Q: What does DFT-r2SCAN give for SnKScS₄ (space group #74)?
A: The electron effective mass is 0.29 m₀.

Task: estimate the DFT-PBEsol result for CuV₂Ge (space group #40).
Answer: ΔHf -0.07 eV per atom

Task: estimate the DFT-HSE06 result for W₆Si₃C₂N (space group #3) (+1% (001) biaxial strain).
Answer: density of states within about 0.4 eV of the Fermi energy 0.332 states/eV per atom, elastic strain energy 3.675 meV atom⁻¹ and mean in-plane normal stress in the tension-positive convention 4.563 GPa

Task: estimate the AM05 result for AlCoSr₂ (space group #160).
Answer: density of states within about 0.2 eV of the Fermi energy 0.883 states/eV per atom and average Fermi velocity 2.925 10⁵ m/s

Q: What does PBEsol+D3 give for BiSr₂SbO₆ (space group #148) (at 4 GPa) (remark: doubtful)?
A: The direction-averaged hole mass mh (harmonic mean) is 1.224 m₀.

Q: What does r2SCAN-L give for CaB₂O₄ (space group #66)?
A: The electron effective mass is 1.22 m₀.

Q: What does DFT (LDA) give for MnHgCl₆ (space group #12)?
A: The net magnetization is 0.37 μB per atom.

Task: estimate the SevenNet-0 (machine-learned potential) result for Sn₄Cu₃Ag₉ (space group #6) (-1.5% (010) biaxial strain).
Answer: mean atomic volume 18.1 A^3/atom